Calculations on aniline adsorbed on dehydrated a-SiO2 (1.4 free OH nm⁻², strained and exposed Si) (in-plane cell area 1.45 nm²) with transition-state theory on ωB97M-V//r2SCAN+rVV10 (remark: not checked against measurements; one patch of a glass that a learned potential made; the slab has a lower form) yield an Arrhenius activation energy Ea,des for desorption of the intact molecule, T = 250 °C of 1.72 eV, a decadic logarithm of the molecular desorption rate constant in s⁻¹ at 150 °C of -2.0, a decadic logarithm of the molecular desorption rate constant in s⁻¹ at 250 °C of 1.9, a decadic logarithm of the molecular desorption rate constant in s⁻¹ at 350 °C of 4.5 and a decadic logarithm of the molecular desorption rate constant in s⁻¹ at 450 °C of 6.4.

Calculations on HfCl4 adsorbed on a full inhibitor layer of (dimethylamino)trimethylsilane (bound by SiMe3(NMe2) + H* → SiC3H9* + C2H7N; 2.0 per nm²), less one molecule per cell, on β-Si3N4(0001) with 6.0 OH/nm² and 6.0 NH/nm² (in-plane cell area 1.50 nm²) with transition-state theory on rev-vdW-DF2//r2SCAN+rVV10 (remark: not checked against measurements; the slab has a lower form; with estimated vibrations) yield an Arrhenius activation energy Ea,des for desorption of the intact molecule, T = 250 °C of 1.57 eV, a decadic logarithm of the molecular desorption rate constant in s⁻¹ at 150 °C of -0.7, a decadic logarithm of the molecular desorption rate constant in s⁻¹ at 250 °C of 2.9 and a decadic logarithm of the molecular desorption rate constant in s⁻¹ at 350 °C of 5.3.

With transition-state theory on ωB97M-V//r2SCAN+rVV10, we obtain for MoO2Cl2 adsorbed on a full inhibitor layer of CF3COOH (bound by CF3COOH + OH* → C2O2F3* + H2O; 3.6 per nm²), less one molecule per cell, on non-crystalline Al2O3 with 7.2 surface OH groups per square nanometer (in-plane cell area 1.11 nm²) (remark: not checked against measurements; one patch of a glass that a learned potential made; the slab has a lower form; with estimated vibrations) an Arrhenius activation energy Ea,des for desorption of the intact molecule, T = 400 °C of 1.11 eV, a decadic logarithm of the molecular desorption rate constant in s⁻¹ at 250 °C of 7.7, a decadic logarithm of the molecular desorption rate constant in s⁻¹ at 400 °C of 10.2 and a decadic logarithm of the molecular desorption rate constant in s⁻¹ at 550 °C of 11.7.

Calculations on RuO4 adsorbed on bare W(110) (1.13 nm² cell) with transition-state theory on r2SCAN+rVV10 (remark: a lower, reacted state exists) yield an Arrhenius activation energy Ea,des for desorption of the intact molecule, T = 250 °C of 9.55 eV, a log10 A (s⁻¹), molecular desorption, 250 °C of 17.8, a decadic logarithm of the molecular desorption rate constant in s⁻¹ at 150 °C of -95.9, a decadic logarithm of the molecular desorption rate constant in s⁻¹ at 250 °C of -74.1, a decadic logarithm of the molecular desorption rate constant in s⁻¹ at 350 °C of -59.4 and a decadic logarithm of the molecular desorption rate constant in s⁻¹ at 450 °C of -48.8.

Calculations on tricarbonyl(1,3-cyclohexadiene)ruthenium adsorbed on a full inhibitor layer of bis(dimethylamino)dimethylsilane (bound by SiMe2(NMe2)2 → SiC4H12N* + C2H6N*; 1.1 per nm²) on bare TiN(100) (1.78 nm² cell) with transition-state theory on optB88-vdW//r2SCAN+rVV10 (remark: not checked against measurements; with estimated vibrations) yield an Arrhenius activation energy Ea,des for desorption of the intact molecule, T = 250 °C of 0.84 eV, a decadic logarithm of the molecular desorption rate constant in s⁻¹ at 150 °C of 9.8, a decadic logarithm of the molecular desorption rate constant in s⁻¹ at 250 °C of 11.7 and a decadic logarithm of the molecular desorption rate constant in s⁻¹ at 350 °C of 13.0.

With transition-state theory on ωB97M-V//r2SCAN+rVV10, we obtain for (cyclopentadienyl)tris(dimethylamido)hafnium adsorbed on a full inhibitor layer of butylamine (bound by BuNH2 + OH* → C4H10N* + H2O; 4.2 per nm²), less one molecule per cell, on non-crystalline HfO2 with 6.7 surface OH groups per square nanometer (in-plane cell area 1.19 nm²) (remark: not checked against measurements; one patch of a glass that a learned potential made; with estimated vibrations) an Arrhenius activation energy Ea,des for desorption of the intact molecule, T = 250 °C of 0.82 eV, a decadic logarithm of the molecular desorption rate constant in s⁻¹ at 150 °C of 9.3, a decadic logarithm of the molecular desorption rate constant in s⁻¹ at 250 °C of 11.2 and a decadic logarithm of the molecular desorption rate constant in s⁻¹ at 350 °C of 12.4.

With transition-state theory on r2SCAN+rVV10, we obtain for HfCl4 adsorbed on a full inhibitor layer of butanal (bound by butanal → C4H7O* + ½ H2; 5.9 per nm²) on bare Mo(110) surface (in-plane cell area 1.54 nm²) (remark: not checked against measurements; with estimated vibrations) an Arrhenius activation energy Ea,des for desorption of the intact molecule, T = 250 °C of 0.39 eV, a log10 A (s⁻¹), molecular desorption, 250 °C of 16.5, a decadic logarithm of the molecular desorption rate constant in s⁻¹ at 150 °C of 11.8 and a decadic logarithm of the molecular desorption rate constant in s⁻¹ at 250 °C of 12.7.

With transition-state theory on optB88-vdW//r2SCAN+rVV10, we obtain for triethylaluminium adsorbed on a full inhibitor layer of (dimethylamino)trimethylsilane (bound by SiMe3(NMe2) → SiC5H14N* + ½ H2; 1.9 per nm²) on bare Ru(0001) surface (in-plane cell area 1.57 nm²) (remark: not checked against measurements; the inhibitors move aside, over an unknown barrier; with estimated vibrations) an Arrhenius activation energy Ea,des for desorption of the intact molecule, T = 250 °C of 1.03 eV, a decadic logarithm of the molecular desorption rate constant in s⁻¹ at 150 °C of 7.5, a decadic logarithm of the molecular desorption rate constant in s⁻¹ at 250 °C of 9.9 and a decadic logarithm of the molecular desorption rate constant in s⁻¹ at 350 °C of 11.5.